Formula & Case & Theory & Remark & Segregation energy from the film's middle (negative if favorable) [eV per Ti] \\
\hline
M-phase (P21/c) HfO₂ (111) film with 6 layers of metal ions and vacuum on both sides & bare surfaces, 1 Ti at Hf sites per 49 Å² cell, dopants in the surface cation layer & one-shot HSE06 on r2SCAN+rVV10 orbitals and geometries & the same calculation in r2SCAN+rVV10 missed its lab check & -0.383 \\
freestanding ZrO₂ membrane with (111) faces and 6 cation layers, derived from the polar oIII polymorph (Pca2_1) & polar axis c, with 1 × (OH⁻ added on the positive face and H⁺ added on the negative face), doped with 1 Ti for Zr per 46 Å² cell, dopants in the outermost cation layer at the polarization's positive face & r2SCAN on r2SCAN+rVV10 geometries & the same calculation in r2SCAN+rVV10 missed its lab check & -0.324 \\
a free-standing (001) film of 6 cation layers cut from antipolar orthorhombic (Pbca) Hf0.5Zr0.5O2 & indexed on a 10.0 × 5.2 × 5.1 Å cell, Hf and Zr in alternate planes, bare, doped with 1 Ti for Hf per 53 Å² cell, dopants in the outermost cation layer & r2SCAN on r2SCAN+rVV10 geometries & the same calculation in r2SCAN+rVV10 missed its lab check & -1.082 \\